Calculated properties

## NiLiSb (R-3m)
GGA-PBEsol results
enthalpy of formation: -0.4 eV per atom